We ran PBE0-D3(BJ)//ωB97X-D3(BJ) on the gas-phase ligand exchange SnCl2 + Zn(C2H5)2 → Sn(C2H5)Cl + Zn(C2H5)Cl (remark: not checked against measurements) and found that its reaction enthalpy at 298 K is -8.1 kJ/mol.
We ran DFT-PBEsol on a single Co adatom on 4H-SiC(0001), with one H on each top Si atom (remark: the same calculation in r2SCAN+rVV10 missed its lab check on metal adatoms) and found that its adsorption energy from the free atom (negative if bound) is -3.664 eV.
When C (interstitial) at the (111) Al$_3$Sc // (0001) Ti coincidence interface (A = 0.87 nm² per solute, coincidence lattice of 1:4 surface meshes, azimuthal rotation 0°, Ti strained by -1.6% and -1.6%) is calculated with RPBE (remark: the same calculation in r2SCAN missed its lab check; an idealized interface, with no sites tried inside the Ti; a lower, rearranged form isn't counted; the conductor would break within itself first), the Rice-Wang change in the work of separation per solute atom (negative if embrittling) (solute on the Ti fracture surface) is -0.02 eV.
When SiGe (F-43m) with Al on 6.25% of the Si sites (1.5×10²¹ cm⁻³) (ordered alloy, periodic array of neutral dopants, at the undoped r2SCAN lattice, no spin-orbit coupling) is calculated with TASK on r2SCAN geometries (remark: not checked against measurements), the energy of the conduction valley at L relative to the band edge (undoped host) is 0.541 eV and the change on doping in the energy of the conduction valley at L relative to the band edge is 0.076 eV.